Calculated properties

monoclinic O₂Zr [P2₁/c], Hᵢ-Hᵢ complex, global-minimum configuration found for each charge state | HSE06 (remark: the pair may not be bound; it may have changed its form; not checked against measurements) | transition level above the valence band top at +2% biaxial strain in the (001) plane (+2/0): 3.537 eV